First-principles data

## amorphous Al2O3 with 7.2 OH per nm², tricarbonyl(trimethylenemethane)ruthenium adsorbed on a full inhibitor layer of acetylacetone (enol) (bound by Hacac + OH* → C5H7O2* + H2O; 3.6 per nm²), less one molecule per cell,, 1.11 nm² cell, gas at 10 Pa
transition-state theory on HSE06-D3(BJ)//r2SCAN+rVV10 results
remark: not checked against measurements; one patch of a glass that a learned potential made; the slab has a lower form; with estimated vibrations
log10(θ) at adsorption-desorption equilibrium for the intact molecule, 250 °C, reactions ignored: -9.9

## amorphous SiO2 with 4.1 OH per 100 Å² of surface, Hf(NO3)4 adsorbed on a full inhibitor layer of (dimethylamino)trimethylsilane (bound by SiMe3(NMe2) + H* → SiC3H9* + C2H7N; 2.8 per nm²), 1.45 nm² periodic slab, gas held at 10 Pa
transition-state theory on r2SCAN+rVV10 results
remark: not checked against measurements; one patch of a glass that a learned potential made; the slab has a lower form; with estimated vibrations
log10(θ) at adsorption-desorption equilibrium for the intact molecule, 250 °C, reactions ignored: -7.7

## clean W(110) surface, Mo(CO)6 adsorbed on a full inhibitor layer of methanesulfonic acid (bound by MeSO3H → CH3SO3* + ½ H2; 6.1 per nm²), less one molecule per cell,, 1.48 nm² periodic slab, gas held at 10 Pa
transition-state theory on optB88-vdW//r2SCAN+rVV10 results
remark: not checked against measurements; the reference layer relaxed to a lower form; with estimated vibrations
log10(θ) at adsorption-desorption equilibrium for the intact molecule, 250 °C, reactions ignored: -8.2

## clean Ru(0001) surface, H2O adsorbed on a full inhibitor layer of butanethiol (bound by BuSH → C4H9S* + ½ H2; 5.7 per nm²), 1.57 nm² periodic slab, gas held at 10 Pa
transition-state theory on rev-vdW-DF2//r2SCAN+rVV10 results
remark: r2SCAN+rVV10 missed its lab check on layers' densities and losses
log10(θ) at adsorption-desorption equilibrium for the intact molecule, 250 °C, reactions ignored: -11.7

## amorphous Si3N4 with 4.3×10¹⁴ cm⁻² NH2 and 4.3×10¹⁴ cm⁻² NH, benzoic acid adsorbed, 1.16 nm² periodic slab, gas held at 10 Pa
transition-state theory on optB88-vdW//r2SCAN+rVV10 results
remark: not checked against measurements; one patch of a glass that a learned potential made; the slab has a lower form
log10(θ) at adsorption-desorption equilibrium for the intact molecule, 250 °C, reactions ignored: -2.2

## clean Cu(111) surface, HfCl4 adsorbed on a full inhibitor layer of pyridine (bound by pyridine → C5H4N* + ½ H2; 4.7 per nm²), 1.48 nm² periodic slab, gas held at 10 Pa
transition-state theory on optB88-vdW//r2SCAN+rVV10 results
remark: not checked against measurements; with estimated vibrations
log10(θ) at adsorption-desorption equilibrium for the intact molecule, 250 °C, reactions ignored: -8.7

## pristine (100) surface of TiN, bis(ethylcyclopentadienyl)ruthenium adsorbed on a full inhibitor layer of benzotriazole (bound by benzotriazole → C6H4N3* + ½ H2; 5.0 per nm²), less one molecule per cell,, 1.78 nm² periodic slab, gas held at 10 Pa
transition-state theory on r2SCAN+rVV10 results
remark: not checked against measurements; with estimated vibrations
log10(θ) at adsorption-desorption equilibrium for the intact molecule, 250 °C, reactions ignored: -8.6